amorphous In-Ga-Zn-O (In:Ga:Zn = 1:3:6), O vacancy (charge +1; the missing O was bonded to 1 Ga and 3 Zn; nearest metals Zn at 1.8 Å, Zn at 2.1 Å, Zn at 2.3 Å, Ga at 2.7 Å and Zn at 2.9 Å); HSE06 on r2SCAN geometries (remark: not checked against measurements; a learned potential made the glass; this form is never the stable one in HSE06); standard deviation of the whole ESR pattern from In, Ga and H hyperfine splittings 3.7 mT; standard deviation of the whole ESR pattern from In, Ga and H hyperfine splittings (without the nucleus that adds most) 1.4 mT; participation ratio of the spin (as a share of a cell of about 150 atoms) 0.041
amorphous InGaZnO4 of low density (4.75 g/cm³), interstitial H (charge 0; as H on metal; nearest metals In at 2.3 Å, In at 2.5 Å, In at 2.6 Å, Ga at 2.7 Å and In at 2.8 Å); LAK on r2SCAN geometries (remark: not checked against measurements; a learned potential made the glass; the structure isn't a minimum in HSE06; this form is never the stable one in HSE06); standard deviation of the whole ESR pattern from In, Ga and H hyperfine splittings 34.2 mT; standard deviation of the whole ESR pattern from In, Ga and H hyperfine splittings (without the nucleus that adds most) 26.9 mT; participation ratio of the spin (as a share of a cell of about 170 atoms) 0.027
amorphous In-Ga-Zn-O (In:Ga:Zn = 2:1:3), O vacancy (charge +1; the missing O was bonded to 2 In, 1 Ga and 1 Zn; nearest metals In at 2.4 Å, In at 2.4 Å, Zn at 2.5 Å, Ga at 2.7 Å and Ga at 3.2 Å); LAK on r2SCAN geometries (remark: not checked against measurements; a learned potential made the glass; it may ionize in a larger cell; this form is never the stable one in HSE06); standard deviation of the whole ESR pattern from In, Ga and H hyperfine splittings 168.1 mT; standard deviation of the whole ESR pattern from In, Ga and H hyperfine splittings (without the nucleus that adds most) 38.3 mT; participation ratio of the spin (as a share of a cell of about 160 atoms) 0.062
amorphous In-Ga-Zn-O (In:Ga:Zn = 4:2:3), O vacancy (charge +1; the missing O was bonded to 3 In and 1 Zn; nearest metals Zn at 2.0 Å, In at 2.1 Å, In at 2.5 Å, In at 3.0 Å and Zn at 3.6 Å); LAK on r2SCAN geometries (remark: not checked against measurements; a learned potential made the glass; it may ionize in a larger cell; this form is never the stable one in HSE06); standard deviation of the whole ESR pattern from In, Ga and H hyperfine splittings 252.6 mT; standard deviation of the whole ESR pattern from In, Ga and H hyperfine splittings (without the nucleus that adds most) 35.2 mT; participation ratio of the spin (as a share of a cell of about 170 atoms) 0.078
amorphous In-Ga-Zn-O (In:Ga:Zn = 1:4:1), O vacancy (charge +1; the missing O was bonded to 1 In and 2 Ga; nearest metals Ga at 1.7 Å, In at 2.2 Å, Ga at 2.7 Å, In at 3.4 Å and Ga at 3.4 Å); HSE06 on r2SCAN geometries (remark: not checked against measurements; a learned potential made the glass; this form is never the stable one in HSE06); standard deviation of the whole ESR pattern from In, Ga and H hyperfine splittings 122.7 mT; standard deviation of the whole ESR pattern from In, Ga and H hyperfine splittings (without the nucleus that adds most) 74.6 mT; participation ratio of the spin (as a share of a cell of about 170 atoms) 0.032
amorphous In-Ga-Zn-O (In:Ga:Zn = 1:1:2), O vacancy holding one H (charge 0; as H on metal; the missing O was bonded to 3 In and 1 Zn; nearest metals Zn at 1.9 Å, In at 2.2 Å, In at 2.8 Å, In at 3.4 Å and Zn at 3.8 Å); LAK on r2SCAN geometries (remark: not checked against measurements; a learned potential made the glass; this form is never the stable one in HSE06); standard deviation of the whole ESR pattern from In, Ga and H hyperfine splittings 419.1 mT; standard deviation of the whole ESR pattern from In, Ga and H hyperfine splittings (without the nucleus that adds most) 19.6 mT; participation ratio of the spin (as a share of a cell of about 160 atoms) 0.040
amorphous indium-zinc oxide (1:1 In:Zn), O vacancy (charge +1; the missing O was bonded to 4 In; nearest metals In at 1.9 Å, In at 2.2 Å, In at 2.7 Å, In at 2.7 Å and Zn at 3.1 Å); HSE06 on r2SCAN geometries (remark: not checked against measurements; a learned potential made the glass; it may ionize in a larger cell; this form is never the stable one in HSE06); standard deviation of the whole ESR pattern from In, Ga and H hyperfine splittings 411.1 mT; standard deviation of the whole ESR pattern from In, Ga and H hyperfine splittings (without the nucleus that adds most) 51.3 mT; participation ratio of the spin (as a share of a cell of about 160 atoms) 0.050
amorphous gallium-zinc oxide (5:1 Ga:Zn), interstitial H (charge 0; as H on metal; nearest metals Zn at 1.8 Å, Zn at 2.3 Å, Ga at 2.5 Å, Ga at 2.9 Å and Ga at 3.1 Å); LAK on r2SCAN geometries (remark: not checked against measurements; a learned potential made the glass; this form is never the stable one in HSE06); standard deviation of the whole ESR pattern from In, Ga and H hyperfine splittings 21.1 mT; standard deviation of the whole ESR pattern from In, Ga and H hyperfine splittings (without the nucleus that adds most) 2.4 mT; participation ratio of the spin (as a share of a cell of about 170 atoms) 0.024
amorphous indium-gallium oxide (1:1 In:Ga), O vacancy (charge +1; the missing O was bonded to 1 In and 2 Ga; nearest metals Ga at 1.7 Å, In at 1.9 Å, Ga at 2.6 Å, Ga at 3.3 Å and In at 3.4 Å); r2SCAN meta-GGA (remark: not checked against measurements; a learned potential made the glass; this form is never the stable one in HSE06); standard deviation of the whole ESR pattern from In, Ga and H hyperfine splittings 210.2 mT; standard deviation of the whole ESR pattern from In, Ga and H hyperfine splittings (without the nucleus that adds most) 33.3 mT; participation ratio of the spin (as a share of a cell of about 180 atoms) 0.045
amorphous gallium-zinc oxide (2:1 Ga:Zn), O vacancy holding one H (charge 0; as H on metal; the missing O was bonded to 2 Ga and 2 Zn; nearest metals Zn at 1.7 Å, Ga at 2.1 Å, Zn at 2.4 Å, Ga at 2.5 Å and Ga at 3.5 Å); r2SCAN meta-GGA (remark: not checked against measurements; a learned potential made the glass; this form is never the stable one in HSE06); standard deviation of the whole ESR pattern from In, Ga and H hyperfine splittings 72.7 mT; standard deviation of the whole ESR pattern from In, Ga and H hyperfine splittings (without the nucleus that adds most) 34.7 mT; participation ratio of the spin (as a share of a cell of about 170 atoms) 0.047
amorphous indium-gallium oxide (1:5 In:Ga), interstitial H (charge 0; with a neutral H atom or a hole on O); LAK on r2SCAN geometries (remark: not checked against measurements; a learned potential made the glass; such forms are almost never the stable ones; most sites aren't minima in HSE06); standard deviation of the whole ESR pattern from In, Ga and H hyperfine splittings (mean over 5 sites) 23.2 mT; standard deviation of the whole ESR pattern from In, Ga and H hyperfine splittings (lowest of 5 sites) 21.5 mT; standard deviation of the whole ESR pattern from In, Ga and H hyperfine splittings (highest of 5 sites) 24.8 mT; scatter (1σ) of the standard deviation of the whole ESR pattern from In, Ga and H hyperfine splittings (over 5 sites) 1.4 mT
amorphous indium-zinc oxide (1:2 In:Zn), O vacancy (charge +1; the missing O was bonded to 1 In and 3 Zn; nearest metals Zn at 1.7 Å, In at 1.8 Å, Zn at 2.2 Å, Zn at 2.7 Å and In at 3.2 Å); r2SCAN meta-GGA (remark: not checked against measurements; a learned potential made the glass; it may ionize in a larger cell; this form is never the stable one in HSE06); standard deviation of the whole ESR pattern from In, Ga and H hyperfine splittings 189.3 mT; standard deviation of the whole ESR pattern from In, Ga and H hyperfine splittings (without the nucleus that adds most) 25.9 mT; participation ratio of the spin (as a share of a cell of about 160 atoms) 0.088
amorphous gallium-zinc oxide (1:1 Ga:Zn), O vacancy (charge +1; the missing O was bonded to 3 Ga; nearest metals Ga at 1.9 Å, Ga at 2.3 Å, Zn at 2.8 Å, Ga at 3.0 Å and Zn at 3.4 Å); LAK on r2SCAN geometries (remark: not checked against measurements; a learned potential made the glass; this form is never the stable one in HSE06); standard deviation of the whole ESR pattern from In, Ga and H hyperfine splittings 115.4 mT; standard deviation of the whole ESR pattern from In, Ga and H hyperfine splittings (without the nucleus that adds most) 5.1 mT; participation ratio of the spin (as a share of a cell of about 160 atoms) 0.027
amorphous Ga2O3, O vacancy holding one H (charge 0; as H on metal; the missing O was bonded to 3 Ga; nearest metals Ga at 1.9 Å, Ga at 2.0 Å, Ga at 3.0 Å, Ga at 3.0 Å and Ga at 3.0 Å); LAK on r2SCAN geometries (remark: not checked against measurements; a learned potential made the glass; this form is never the stable one in HSE06); standard deviation of the whole ESR pattern from In, Ga and H hyperfine splittings 145.2 mT; standard deviation of the whole ESR pattern from In, Ga and H hyperfine splittings (without the nucleus that adds most) 8.0 mT; participation ratio of the spin (as a share of a cell of about 180 atoms) 0.024
amorphous In-Ga-Zn oxide (In:Ga:Zn = 1:3:2), O vacancy (charge +1; the missing O was bonded to 2 Ga and 1 Zn; nearest metals Ga at 1.7 Å, Ga at 1.7 Å, Zn at 2.6 Å, Ga at 3.3 Å and Zn at 3.5 Å); HSE06 on r2SCAN geometries (remark: not checked against measurements; a learned potential made the glass; this form is never the stable one in HSE06); standard deviation of the whole ESR pattern from In, Ga and H hyperfine splittings 84.0 mT; standard deviation of the whole ESR pattern from In, Ga and H hyperfine splittings (without the nucleus that adds most) 17.0 mT; participation ratio of the spin (as a share of a cell of about 170 atoms) 0.032
amorphous In-Ga-Zn-O (In:Ga:Zn = 2:3:1), O vacancy (charge +1; the missing O was bonded to 2 In, 1 Ga and 1 Zn; nearest metals Zn at 1.6 Å, In at 1.9 Å, In at 2.4 Å, Ga at 2.6 Å and Ga at 3.7 Å); LAK on r2SCAN geometries (remark: not checked against measurements; a learned potential made the glass; it may ionize in a larger cell; this form is never the stable one in HSE06); standard deviation of the whole ESR pattern from In, Ga and H hyperfine splittings 580.6 mT; standard deviation of the whole ESR pattern from In, Ga and H hyperfine splittings (without the nucleus that adds most) 14.9 mT; participation ratio of the spin (as a share of a cell of about 170 atoms) 0.033